Q: What does DFT-HSE06 give for TlPb2BrCl6 (C2/m)?
A: The theoretical minimum direct band gap is 2.49 eV.

Q: What does DFT-r2SCAN give for CaLaCuO₄ (I4mm, No. 107)?
A: The theoretical minimum direct band gap is 0.67 eV.

Task: estimate the DFT-HSE06 result for defect chalcopyrite zinc thiogallate.
Answer: theoretical minimum direct band gap 3.54 eV

Q: What does DFT-HSE06 give for Rb2Na2In2O3 (P-1)?
A: The theoretical minimum direct band gap is 1.71 eV.

Task: estimate the DFT-HSE06 result for Na2MgZnH6 (R-3).
Answer: theoretical minimum direct band gap 2.57 eV

Q: What does DFT-HSE06 give for Y2CAt2 (R-3m)?
A: The theoretical minimum direct band gap is 1.53 eV.

Q: What does DFT-r2SCAN give for Rb2B9C2N7 (Amm2)?
A: The theoretical minimum direct band gap is 1.57 eV.

Task: estimate the DFT-HSE06 result for Pb2ZnTeO6 (Fm-3m).
Answer: theoretical minimum direct band gap 3.22 eV

Task: estimate the HSE06+D3 result for Cd₂GeS₄ (I4̄2m, No. 121).
Answer: theoretical minimum direct band gap 3.32 eV, D_calc 4.19 g/cc and formation energy with respect to competing phases 8 meV per atom

Task: estimate the DFT-HSE06 result for V₂Mo₂O₁₁ (P1̄, No. 2).
Answer: theoretical minimum direct band gap 2.53 eV

Q: What does DFT-HSE06 give for YAgSe2 (P212121)?
A: The theoretical minimum direct band gap is 2.05 eV.

When CdGa2S4 (I-4) is measured, the smallest direct gap is 3.25 eV (thiogallate, 300 K, forbidden transition, optical) and the density is 4.03 g/cm³ (defect chalcopyrite).
Task: estimate the HSE06+D3 result for cadmium thiogallate (CdGa₂S₄) (I4̄, No. 82).
Answer: theoretical minimum direct band gap 3.44 eV, D_calc 4.13 g/cc and formation energy with respect to competing phases -29 meV per atom

Task: estimate the DFT-HSE06 result for LiBiTeO₆ (R3, No. 146).
Answer: theoretical minimum direct band gap 2.83 eV

Q: What does DFT-r2SCAN give for M'-type lutetium tantalate?
A: The theoretical minimum direct band gap is 4.96 eV.

Q: What does DFT-HSE06 give for lithium hydrosulfide (LiHS) (P4/nmm, No. 129)?
A: The theoretical minimum direct band gap is 3.90 eV.

Task: estimate the r²SCAN+U+rVV10 result for HgFe₁₂O₁₃Cl₁₂ (P1̄, No. 2).
Answer: theoretical minimum direct band gap 2.15 eV

Task: estimate the DFT-r2SCAN result for Sr₃YInO₆ (R3̄c, No. 167).
Answer: theoretical minimum direct band gap 4.12 eV

Q: What does DFT-HSE06 give for Ba₂InO₃Cl (P4/nmm, No. 129)?
A: The theoretical minimum direct band gap is 4.19 eV.

Task: estimate the DFT-HSE06 result for K3Au3As2 (R-3m).
Answer: theoretical minimum direct band gap 1.39 eV

As measured, Zr3N4 (cubic (c-Zr3N4), I-43d) has a band gap of 1.6 eV.
Task: estimate the DFT-r2SCAN result for zirconium(IV) nitride (Zr₃N₄) (C2/m, No. 12).
Answer: theoretical minimum direct band gap 1.17 eV

Task: estimate the DFT-r2SCAN result for PaReO₆ (Fd3̄m, No. 227).
Answer: theoretical minimum direct band gap 3.15 eV

Q: What does DFT-HSE06 give for AcInO₃ (Pnma, No. 62)?
A: The theoretical minimum direct band gap is 3.92 eV.

Task: estimate the DFT-HSE06 result for ScAlF6 (R-3).
Answer: theoretical minimum direct band gap 9.53 eV

Q: What does DFT-HSE06 give for PbCd₂F₆ (P3̄1m, No. 162)?
A: The theoretical minimum direct band gap is 5.26 eV.